Calculated properties

Compound & Symmetry & Functional & Remark & Mixing energy relative to YInSc$_2$Al$_2$N$_6$ and YInSc$_2$Ga$_2$N$_6$ in the C2 structure [meV/atom] \\
\hline
monoclinic AlGaInN$_6$Sc$_2$Y & No. 5 & GGA-PBEsol & doubtful: it includes the strain energy of another functional's geometry & -2.074 \\